Relaxed structures from a DFT study of these cases:
- a layer of atomic H on the Si/Ti-terminated C54-TiSi2(131) surface; axes a < b < c, 9.5 H atoms/nm²
- subsurface interstitial H under the Si/Ti-terminated C54-TiSi2(131) surface; axes a < b < c
- inward diffusion of H at the Si/Ti-terminated C54-TiSi2(131) surface; axes a < b < c
- outward diffusion of H at the Si/Ti-terminated C54-TiSi2(131) surface; axes a < b < c
- the transition state for diffusion of H into the Si/Ti-terminated C54-TiSi2(131) surface; axes a < b < c

They can include metastable forms, forms that only their symmetry keeps from distorting, and reference structures, such as a clean host or a free molecule. Many lattices were held, and may come from another functional. Learned potentials proposed many of the starting structures, and made any amorphous part.

A slab (7 H, 40 Si and 20 Ti atoms), relaxed in rev-vdW-DF2 with the first 18 atoms held:
67
Lattice="8.3057 0 0 -4.139 8.8658 0 0 0 23.3" pbc="T T F"
Si -1.577 3.965 5.5
Si 1.216 3.954 5.54
Ti 3.972 3.96 5.52
Ti -2.25 8.393 5.52
Si 0.507 8.398 5.5
Si 3.299 8.387 5.54
Si 0.493 1.588 6.075
Si 3.285 1.577 6.115
Ti 6.042 1.582 6.095
Ti -0.18 6.015 6.095
Si 2.576 6.021 6.075
Si 5.368 6.01 6.115
Ti -0.194 3.316 7.821
Si 2.562 3.321 7.801
Si 5.355 3.31 7.841
Si -0.868 7.743 7.841
Ti 1.889 7.749 7.821
Si 4.646 7.754 7.801
Si 4.607 0.956 8.325
Si -1.616 5.39 8.321
Ti 1.866 0.939 8.367
Si 7.427 0.929 8.384
Si 1.204 5.361 8.381
Ti 3.949 5.373 8.362
Si 1.193 2.656 10.148
Ti 3.956 2.665 10.13
Si 6.711 2.668 10.082
Ti -2.279 7.099 10.118
Si 0.466 7.103 10.075
Si 3.273 7.09 10.133
Si 0.467 0.298 10.675
Si 3.246 0.29 10.694
Ti 6.005 0.296 10.679
Ti -0.213 4.727 10.682
Si 2.554 4.72 10.658
Si 5.339 4.722 10.684
Ti -0.193 2.049 12.393
Si 2.553 2.01 12.408
Si 5.341 2.022 12.447
Si 4.632 6.444 12.388
Si -0.865 6.455 12.424
Ti 1.866 6.458 12.372
Si -1.614 4.119 12.926
Si 0.474 8.532 12.923
Ti 3.93 4.083 12.974
Ti -2.29 8.505 13.045
Si 3.308 8.507 13.004
Si 1.243 4.052 13.079
H 2.176 6.402 14.157
Si 6.729 1.402 14.575
Si 0.371 5.835 14.635
Ti 3.994 1.315 14.743
Si 1.198 1.39 14.73
Ti -2.289 5.765 14.808
Si 5.326 3.395 15.149
Si 3.407 5.629 15.064
Ti -0.257 3.436 15.202
Si -0.859 7.835 15.233
Ti 1.845 7.864 15.206
Si 4.435 7.85 15.154
Si 2.516 3.355 15.428
H -0.847 5.063 15.934
H 5.29 0.608 15.994
H 5.046 4.8 16.131
H -1.755 6.968 16.285
H 1.281 3.734 16.402
H 3.5 8.164 16.424

A slab (7 H, 40 Si and 20 Ti atoms), relaxed in rev-vdW-DF2 with the first 18 atoms held:
67
Lattice="8.3057 0 0 -4.139 8.8658 0 0 0 23.3" pbc="T T F"
Si -1.577 3.965 5.5
Si 1.216 3.954 5.54
Ti 3.972 3.96 5.52
Ti -2.25 8.393 5.52
Si 0.507 8.398 5.5
Si 3.299 8.387 5.54
Si 0.493 1.588 6.075
Si 3.285 1.577 6.115
Ti 6.042 1.582 6.095
Ti -0.18 6.015 6.095
Si 2.576 6.021 6.075
Si 5.368 6.01 6.115
Ti -0.194 3.316 7.821
Si 2.562 3.321 7.801
Si 5.355 3.31 7.841
Si -0.868 7.743 7.841
Ti 1.889 7.749 7.821
Si 4.646 7.754 7.801
Si 4.61 0.954 8.323
Si -1.619 5.392 8.308
Ti 1.865 0.941 8.381
Si 7.428 0.927 8.386
Si 1.206 5.361 8.371
Ti 3.95 5.377 8.361
Ti 3.962 2.647 10.133
Si 6.712 2.653 10.089
Ti -2.277 7.094 10.122
Si 0.486 7.099 10.081
Si 3.271 7.097 10.133
Si 1.191 2.663 10.17
Ti -0.245 4.736 10.64
Si 2.605 4.73 10.61
Si 0.469 0.294 10.694
Si 3.258 0.27 10.684
Ti 6.004 0.291 10.69
Si 5.344 4.711 10.682
H 0.857 4.902 12.077
Ti -0.188 2.026 12.431
Si 2.565 1.984 12.385
Ti 1.862 6.388 12.415
Si 4.63 6.449 12.394
Si -0.9 6.455 12.445
Si 5.342 1.998 12.467
Si -1.615 4.102 12.928
Ti 3.944 4.083 12.933
Si 0.478 8.506 12.932
Si 3.29 8.483 13.049
Ti -2.302 8.499 13.07
Si 1.393 3.902 13.358
Si 6.705 1.418 14.592
Si 0.471 5.864 14.602
Ti 4 1.299 14.777
Si 1.188 1.353 14.804
Ti -2.252 5.745 14.838
Si 3.146 5.673 14.804
Si 5.265 3.426 15.138
Ti -0.263 3.444 15.219
Si -0.85 7.811 15.228
Si 4.396 7.753 15.186
Ti 1.811 7.92 15.245
Si 2.509 3.348 15.599
H -0.951 4.985 16.028
H 5.203 0.581 16.105
H 5.103 4.709 16.157
H -1.737 6.95 16.296
H 3.471 8.123 16.447
H 1.203 3.644 16.533

A slab (7 H, 40 Si and 20 Ti atoms), relaxed in rev-vdW-DF2 with the first 18 atoms held:
67
Lattice="8.3057 0 0 -4.139 8.8658 0 0 0 23.3" pbc="T T F"
Si -1.577 3.965 5.5
Si 1.216 3.954 5.54
Ti 3.972 3.96 5.52
Ti -2.25 8.393 5.52
Si 0.507 8.398 5.5
Si 3.299 8.387 5.54
Si 0.493 1.588 6.075
Si 3.285 1.577 6.115
Ti 6.042 1.582 6.095
Ti -0.18 6.015 6.095
Si 2.576 6.021 6.075
Si 5.368 6.01 6.115
Ti -0.194 3.316 7.821
Si 2.562 3.321 7.801
Si 5.355 3.31 7.841
Si -0.868 7.743 7.841
Ti 1.889 7.749 7.821
Si 4.646 7.754 7.801
Si 4.611 0.963 8.32
Si -1.625 5.386 8.31
Si 1.206 5.354 8.329
Ti 1.869 0.944 8.379
Si 7.434 0.926 8.385
Ti 3.947 5.376 8.374
Si 0.397 7.189 9.99
Ti 3.984 2.652 10.136
Si 6.729 2.659 10.083
Ti -2.264 7.105 10.127
Si 3.311 7.116 10.142
Si 1.213 2.68 10.164
Si 0.48 0.313 10.691
Si 3.231 0.314 10.733
Ti 6.008 0.3 10.69
Ti -0.218 4.75 10.69
Si 2.685 4.701 10.675
Si 5.382 4.717 10.698
H 1.266 5.808 10.792
Ti -0.197 2.044 12.411
Si 2.56 2.007 12.448
Ti 1.887 6.444 12.403
Si 4.646 6.456 12.392
Si 5.348 2.016 12.47
Si -0.88 6.457 12.473
Si -1.61 4.115 12.945
Si 0.488 8.526 12.931
Ti 3.933 4.093 12.954
Si 3.3 8.503 13.049
Si 1.247 4.031 13.092
Ti -2.291 8.508 13.081
Si 6.721 1.441 14.594
Si 0.511 5.864 14.596
Ti 4.013 1.309 14.767
Si 1.187 1.384 14.766
Si 3.138 5.716 14.762
Ti -2.232 5.744 14.852
Si 5.258 3.434 15.173
Ti -0.246 3.47 15.218
Si -0.825 7.807 15.221
Si 4.416 7.761 15.183
Ti 1.822 7.943 15.242
Si 2.506 3.362 15.431
H 5.172 0.573 16.126
H -0.986 4.964 16.069
H 5.082 4.732 16.165
H -1.705 6.953 16.298
H 3.518 8.143 16.449
H 1.283 3.699 16.456

A slab (7 H, 40 Si and 20 Ti atoms), relaxed in rev-vdW-DF2 with the first 18 atoms held:
67
Lattice="8.3057 0 0 -4.139 8.8658 0 0 0 23.3" pbc="T T F"
Si -1.577 3.965 5.5
Si 1.216 3.954 5.54
Ti 3.972 3.96 5.52
Ti -2.25 8.393 5.52
Si 0.507 8.398 5.5
Si 3.299 8.387 5.54
Si 0.493 1.588 6.075
Si 3.285 1.577 6.115
Ti 6.042 1.582 6.095
Ti -0.18 6.015 6.095
Si 2.576 6.021 6.075
Si 5.368 6.01 6.115
Ti -0.194 3.316 7.821
Si 2.562 3.321 7.801
Si 5.355 3.31 7.841
Si -0.868 7.743 7.841
Ti 1.889 7.749 7.821
Si 4.646 7.754 7.801
Si 4.604 0.952 8.324
Si -1.616 5.39 8.323
Si 1.185 5.37 8.347
Ti 1.868 0.937 8.374
Si 7.426 0.927 8.384
Ti 3.949 5.374 8.376
Si 1.147 2.634 10.121
Ti 3.967 2.684 10.132
Si 6.714 2.663 10.085
Ti -2.267 7.11 10.125
Si 0.473 7.109 10.086
Si 3.303 7.121 10.148
Si 2.483 4.812 10.532
Si 0.476 0.296 10.704
Si 3.244 0.309 10.722
Ti 6.004 0.298 10.686
Ti -0.195 4.722 10.692
Si 5.384 4.73 10.693
H 3.019 3.406 11.503
Ti -0.191 2.037 12.421
Si -0.862 6.446 12.443
Ti 1.873 6.448 12.391
Si 4.621 6.44 12.376
Si 5.371 2.005 12.474
Si 2.528 1.946 12.559
Si -1.605 4.113 12.95
Si 0.49 8.52 12.934
Ti 3.937 4.072 12.951
Si 1.228 4.048 13.084
Ti -2.301 8.473 13.082
Si 3.293 8.491 13.053
Si 6.716 1.431 14.603
Si 0.502 5.859 14.595
Si 3.12 5.703 14.744
Si 1.178 1.341 14.816
Ti 4.009 1.302 14.769
Ti -2.236 5.733 14.852
Si 5.26 3.422 15.183
Ti -0.244 3.459 15.223
Si 4.407 7.74 15.191
Si -0.832 7.8 15.223
Ti 1.819 7.929 15.239
Si 2.49 3.346 15.431
H 5.173 0.561 16.125
H -0.999 4.944 16.076
H 5.066 4.726 16.162
H -1.709 6.943 16.299
H 1.276 3.684 16.47
H 3.507 8.124 16.455

A slab (7 H, 40 Si and 20 Ti atoms), relaxed in rev-vdW-DF2 with the first 18 atoms held:
67
Lattice="8.3057 0 0 -4.139 8.8658 0 0 0 23.3" pbc="T T F"
Si -1.577 3.965 5.5
Si 1.216 3.954 5.54
Ti 3.972 3.96 5.52
Ti -2.25 8.393 5.52
Si 0.507 8.398 5.5
Si 3.299 8.387 5.54
Si 0.493 1.588 6.075
Si 3.285 1.577 6.115
Ti 6.042 1.582 6.095
Ti -0.18 6.015 6.095
Si 2.576 6.021 6.075
Si 5.368 6.01 6.115
Ti -0.194 3.316 7.821
Si 2.562 3.321 7.801
Si 5.355 3.31 7.841
Si -0.868 7.743 7.841
Ti 1.889 7.749 7.821
Si 4.646 7.754 7.801
Si 4.61 0.954 8.32
Si -1.615 5.389 8.325
Ti 1.866 0.937 8.37
Si 7.426 0.929 8.384
Si 1.2 5.363 8.372
Ti 3.949 5.374 8.368
Si 1.159 2.666 10.113
Ti 3.957 2.666 10.116
Si 6.705 2.668 10.096
Ti -2.276 7.1 10.124
Si 0.489 7.092 10.085
Si 3.276 7.087 10.148
Si 0.46 0.295 10.678
Si 3.276 0.27 10.686
Ti 6.01 0.294 10.684
Ti -0.216 4.73 10.692
Si 2.547 4.729 10.655
Si 5.342 4.723 10.698
Si 2.511 2.079 12.214
Ti -0.202 2.02 12.44
Ti 1.861 6.445 12.387
Si -0.885 6.457 12.434
Si 4.628 6.455 12.41
Si 5.325 2.013 12.46
Si -1.622 4.114 12.944
Si 0.492 8.522 12.919
Ti 3.917 4.09 12.974
Ti -2.278 8.544 13.028
Si 1.248 4.028 13.091
Si 3.295 8.474 13.062
H 2.426 1.239 13.8
Si 6.673 1.427 14.597
Si 0.477 5.862 14.563
Si 3.106 5.735 14.719
Ti 4.016 1.28 14.784
Ti -2.263 5.733 14.865
Si 1.015 1.239 14.98
Si 5.241 3.418 15.197
Ti -0.253 3.458 15.207
Si -0.854 7.789 15.205
Ti 1.793 7.919 15.241
Si 2.455 3.31 15.347
Si 4.377 7.747 15.309
H -1.023 4.928 16.073
H 5.153 0.538 16.159
H 5.068 4.706 16.192
H -1.718 6.938 16.297
H 1.325 3.706 16.429
H 3.356 8.025 16.53

A slab (7 H, 40 Si and 20 Ti atoms), relaxed in rev-vdW-DF2 with the first 18 atoms held:
67
Lattice="8.3057 0 0 -4.139 8.8658 0 0 0 23.3" pbc="T T F"
Si -1.577 3.965 5.5
Si 1.216 3.954 5.54
Ti 3.972 3.96 5.52
Ti -2.25 8.393 5.52
Si 0.507 8.398 5.5
Si 3.299 8.387 5.54
Si 0.493 1.588 6.075
Si 3.285 1.577 6.115
Ti 6.042 1.582 6.095
Ti -0.18 6.015 6.095
Si 2.576 6.021 6.075
Si 5.368 6.01 6.115
Ti -0.194 3.316 7.821
Si 2.562 3.321 7.801
Si 5.355 3.31 7.841
Si -0.868 7.743 7.841
Ti 1.889 7.749 7.821
Si 4.646 7.754 7.801
Si 4.609 0.957 8.33
Si -1.615 5.391 8.318
Ti 1.866 0.938 8.377
Si 7.429 0.928 8.379
Si 1.195 5.364 8.377
Ti 3.947 5.372 8.359
Ti 3.961 2.661 10.135
Si 6.723 2.663 10.085
Ti -2.277 7.098 10.13
Si 0.475 7.1 10.091
Si 3.237 7.103 10.086
Si 1.195 2.656 10.157
Si 2.547 4.722 10.644
Si 0.466 0.305 10.682
Si 3.251 0.291 10.697
Ti 6.002 0.305 10.69
Ti -0.212 4.728 10.689
Si 5.363 4.703 10.664
Si 4.5 6.566 12.191
Ti -0.191 2.031 12.411
Si 2.577 1.998 12.431
Si -0.84 6.471 12.438
Ti 1.879 6.451 12.4
Si 5.352 2.033 12.476
Si -1.54 4.093 12.948
Ti 3.95 4.133 12.94
Si 0.494 8.542 12.936
Si 1.264 4.026 13.053
Ti -2.3 8.5 13.088
Si 3.275 8.522 13.095
H 5.214 5.43 13.26
Si 6.703 1.46 14.623
Si 0.51 5.868 14.576
Si 1.186 1.392 14.748
Ti 4.004 1.313 14.768
Si 3.053 5.687 14.802
Ti -2.176 5.697 14.901
Si 5.224 3.423 15.198
Ti -0.237 3.468 15.225
Si 4.41 7.7 15.167
Si -0.817 7.806 15.235
Ti 1.818 7.957 15.256
Si 2.486 3.35 15.46
H 5.173 0.59 16.125
H 5.066 4.73 16.191
H -1.033 4.879 16.161
H -1.682 6.952 16.323
H 3.584 8.153 16.444
H 1.266 3.643 16.504

A slab (7 H, 40 Si and 20 Ti atoms), relaxed in rev-vdW-DF2 with the first 18 atoms held:
67
Lattice="8.3057 0 0 -4.139 8.8658 0 0 0 23.3" pbc="T T F"
Si -1.577 3.965 5.5
Si 1.216 3.954 5.54
Ti 3.972 3.96 5.52
Ti -2.25 8.393 5.52
Si 0.507 8.398 5.5
Si 3.299 8.387 5.54
Si 0.493 1.588 6.075
Si 3.285 1.577 6.115
Ti 6.042 1.582 6.095
Ti -0.18 6.015 6.095
Si 2.576 6.021 6.075
Si 5.368 6.01 6.115
Ti -0.194 3.316 7.821
Si 2.562 3.321 7.801
Si 5.355 3.31 7.841
Si -0.868 7.743 7.841
Ti 1.889 7.749 7.821
Si 4.646 7.754 7.801
Si 4.606 0.957 8.326
Si -1.615 5.388 8.322
Ti 1.865 0.938 8.365
Si 7.428 0.928 8.383
Si 1.201 5.364 8.378
Ti 3.95 5.375 8.359
Si 1.19 2.655 10.139
Ti 3.951 2.664 10.132
Si 6.694 2.673 10.077
Ti -2.278 7.102 10.119
Si 0.48 7.098 10.085
Si 3.277 7.092 10.141
Si 2.549 4.729 10.645
Si 0.471 0.295 10.684
Si 3.246 0.289 10.684
Ti 6.005 0.298 10.685
Ti -0.211 4.722 10.684
Si 5.343 4.723 10.692
Ti -0.216 2.042 12.391
Si 2.551 1.988 12.409
Si -0.884 6.451 12.424
Ti 1.877 6.466 12.375
Si 4.626 6.46 12.384
Si 5.342 2.01 12.457
Si -1.614 4.105 12.945
Ti 3.921 4.085 12.938
Si 0.471 8.527 12.912
Si 1.256 4.061 13.014
Ti -2.284 8.498 13.054
Si 3.298 8.508 13.079
H 0.463 1.962 14.124
Si 0.5 5.843 14.547
Ti 3.957 1.311 14.729
Si 6.604 1.424 14.712
Si 3.167 5.76 14.674
Ti -2.239 5.743 14.828
Ti -0.169 3.362 15.172
Si 5.226 3.43 15.161
Si -0.819 7.809 15.228
Si 4.426 7.794 15.23
Ti 1.818 7.884 15.205
Si 1.46 1.137 15.281
Si 2.536 3.383 15.283
H 5.409 0.682 15.951
H -0.944 4.907 15.966
H 5.123 4.695 16.179
H -1.692 6.911 16.279
H 1.382 3.722 16.369
H 3.406 8.096 16.432

A slab (7 H, 40 Si and 20 Ti atoms), relaxed in rev-vdW-DF2 with the first 18 atoms held:
67
Lattice="8.3057 0 0 -4.139 8.8658 0 0 0 23.3" pbc="T T F"
Si -1.577 3.965 5.5
Si 1.216 3.954 5.54
Ti 3.972 3.96 5.52
Ti -2.25 8.393 5.52
Si 0.507 8.398 5.5
Si 3.299 8.387 5.54
Si 0.493 1.588 6.075
Si 3.285 1.577 6.115
Ti 6.042 1.582 6.095
Ti -0.18 6.015 6.095
Si 2.576 6.021 6.075
Si 5.368 6.01 6.115
Ti -0.194 3.316 7.821
Si 2.562 3.321 7.801
Si 5.355 3.31 7.841
Si -0.868 7.743 7.841
Ti 1.889 7.749 7.821
Si 4.646 7.754 7.801
Si 4.608 0.957 8.322
Si -1.614 5.389 8.319
Ti 1.865 0.939 8.373
Si 7.428 0.927 8.386
Si 1.201 5.363 8.375
Ti 3.949 5.375 8.36
Si 1.185 2.658 10.149
Ti 3.953 2.665 10.122
Si 6.714 2.664 10.09
Ti -2.279 7.1 10.112
Si 0.481 7.095 10.081
Si 3.275 7.092 10.138
Si 2.546 4.728 10.639
Si 0.469 0.301 10.691
Si 3.25 0.284 10.671
Ti 6.003 0.292 10.683
Ti -0.214 4.73 10.676
Si 5.347 4.719 10.676
Ti -0.196 2.037 12.447
Si 2.567 2.008 12.361
Si 5.317 2.018 12.433
Si -0.871 6.455 12.429
Ti 1.872 6.453 12.378
Si 4.634 6.451 12.366
Si -1.619 4.112 12.925
Ti 3.918 4.094 12.931
Si 0.474 8.519 12.919
Si 1.236 4.058 13.014
Ti -2.305 8.504 13.096
Si 3.283 8.49 13.06
Si 6.574 1.459 14.545
Si 0.499 5.849 14.572
Ti 3.972 1.339 14.719
Si 1.32 1.483 14.671
Si 3.12 5.717 14.732
Ti -2.241 5.749 14.807
Si 5.23 3.458 15.149
Si 4.428 7.718 15.12
Ti -0.253 3.405 15.193
Si -0.81 7.808 15.223
Ti 1.817 7.923 15.204
Si 2.569 3.427 15.448
H 0.291 1.706 15.94
H -0.877 5 15.932
H 5.301 0.66 15.977
H 5.129 4.747 16.164
H -1.709 6.933 16.271
H 3.578 8.278 16.335
H 1.266 3.695 16.425

A slab (7 H, 40 Si and 20 Ti atoms), relaxed in rev-vdW-DF2 with the first 18 atoms held:
67
Lattice="8.3057 0 0 -4.139 8.8658 0 0 0 23.3" pbc="T T F"
Si -1.577 3.965 5.5
Si 1.216 3.954 5.54
Ti 3.972 3.96 5.52
Ti -2.25 8.393 5.52
Si 0.507 8.398 5.5
Si 3.299 8.387 5.54
Si 0.493 1.588 6.075
Si 3.285 1.577 6.115
Ti 6.042 1.582 6.095
Ti -0.18 6.015 6.095
Si 2.576 6.021 6.075
Si 5.368 6.01 6.115
Ti -0.194 3.316 7.821
Si 2.562 3.321 7.801
Si 5.355 3.31 7.841
Si -0.868 7.743 7.841
Ti 1.889 7.749 7.821
Si 4.646 7.754 7.801
Si 4.608 0.956 8.325
Si -1.614 5.392 8.324
Ti 1.866 0.94 8.388
Si 7.406 0.942 8.353
Si 1.203 5.364 8.374
Ti 3.95 5.373 8.364
Si 1.187 2.691 10.118
Ti 3.958 2.655 10.14
Si 6.706 2.676 10.083
Ti -2.276 7.104 10.122
Si 0.488 7.09 10.087
Si 3.256 7.05 10.156
Si 0.366 0.289 10.523
Si 3.284 0.272 10.677
Ti 6.017 0.293 10.687
Ti -0.209 4.73 10.691
Si 2.559 4.71 10.668
Si 5.352 4.722 10.693
H 1.237 0.981 11.935
Ti -0.199 2.012 12.41
Ti 1.876 6.438 12.395
Si -0.861 6.461 12.436
Si 4.632 6.467 12.381
Si 2.69 2 12.471
Si 5.38 2.016 12.474
Si -1.6 4.128 12.941
Si 0.503 8.525 12.936
Ti 3.957 4.103 12.951
Si 1.27 4.011 13.053
Ti -2.281 8.509 13.085
Si 3.283 8.475 13.075
Si 6.716 1.439 14.61
Si 0.51 5.854 14.569
Si 3.134 5.715 14.745
Ti 4.006 1.305 14.768
Si 1.175 1.358 14.816
Ti -2.232 5.737 14.857
Si 5.252 3.431 15.177
Ti -0.243 3.468 15.213
Si -0.821 7.801 15.23
Si 4.414 7.756 15.217
Ti 1.819 7.933 15.242
Si 2.488 3.361 15.42
H 5.184 0.577 16.116
H -0.998 4.946 16.075
H 5.082 4.727 16.174
H -1.702 6.947 16.303
H 1.279 3.7 16.461
H 3.496 8.117 16.476

A slab (7 H, 40 Si and 20 Ti atoms), relaxed in rev-vdW-DF2 with the first 18 atoms held:
67
Lattice="8.3057 0 0 -4.139 8.8658 0 0 0 23.3" pbc="T T F"
Si -1.577 3.965 5.5
Si 1.216 3.954 5.54
Ti 3.972 3.96 5.52
Ti -2.25 8.393 5.52
Si 0.507 8.398 5.5
Si 3.299 8.387 5.54
Si 0.493 1.588 6.075
Si 3.285 1.577 6.115
Ti 6.042 1.582 6.095
Ti -0.18 6.015 6.095
Si 2.576 6.021 6.075
Si 5.368 6.01 6.115
Ti -0.194 3.316 7.821
Si 2.562 3.321 7.801
Si 5.355 3.31 7.841
Si -0.868 7.743 7.841
Ti 1.889 7.749 7.821
Si 4.646 7.754 7.801
Si 4.609 0.958 8.33
Si -1.622 5.393 8.314
Ti 1.872 0.928 8.362
Si 7.428 0.926 8.385
Si 1.202 5.366 8.368
Ti 3.946 5.376 8.367
Si 1.214 2.653 10.072
Ti 3.949 2.663 10.143
Si 6.692 2.661 10.083
Ti -2.277 7.102 10.125
Si 0.488 7.096 10.093
Si 3.28 7.097 10.144
Si 2.562 4.749 10.646
Si 0.474 0.314 10.689
Si 3.259 0.279 10.688
Ti 6.008 0.295 10.691
Ti -0.226 4.73 10.658
Si 5.342 4.722 10.686
H 0.68 3.504 11.706
Si 2.6 1.964 12.443
Ti -0.195 2.067 12.418
Si -0.857 6.445 12.435
Ti 1.879 6.442 12.417
Si 4.629 6.452 12.384
Si 5.343 2.013 12.467
Si -1.643 4.128 12.948
Ti 3.925 4.089 12.94
Si 0.487 8.524 12.944
Si 3.298 8.495 13.044
Ti -2.294 8.493 13.078
Si 1.356 4.008 13.293
Si 6.716 1.438 14.588
Si 0.464 5.885 14.576
Ti 4.014 1.311 14.786
Si 1.197 1.377 14.779
Si 3.144 5.699 14.798
Ti -2.243 5.753 14.856
Si 5.255 3.441 15.154
Ti -0.259 3.466 15.22
Si -0.851 7.829 15.248
Si 4.406 7.771 15.18
Ti 1.817 7.942 15.242
Si 2.497 3.359 15.548
H 5.196 0.583 16.126
H -0.99 4.971 16.062
H 5.081 4.732 16.162
H -1.724 6.956 16.314
H 3.506 8.146 16.449
H 1.22 3.681 16.511
